DFT (r2SCAN) run on silicon carbide in P6₃mc, hexagonal, interstitial N atom at the Si-type core of the Frank partial of vacancy character, 4H polytype, b = 1/4[0001], line direction ⟨11-20⟩, fault plane (0001), lowest-energy core found, one defect every 12.3 Å along the line finished: shortest bond length of N at the dislocation core in the 0 charge state = 1.75 Å, Löwdin charge on N at the dislocation core in charge state 0 = -0.97 e, distance from the dislocation core center to the most stable site, q = 0 = 0.8 Å, Voronoi excess volume, before segregation, of its most favourable core site at charge 0 = 10.3 %
DFT (r2SCAN) run on gallium(III) arsenide in F4̄3m, cubic, N substituting for As at the As-core 60° perfect dislocation, Burgers vector 1/2⟨110⟩, line along ⟨110⟩, glide plane (111), core structure: glide set, with a 5/7 ring and a single period, one defect per 16.0 Å of line finished: shortest bond length of N at the dislocation core in the 0 charge state = 1.99 Å, Löwdin charge on N at the dislocation core in charge state 0 = -0.74 e, distance from the dislocation core center to the most stable site, q = 0 = 3.8 Å, Voronoi excess volume, before segregation, of its most favourable core site at charge 0 = -7.4 %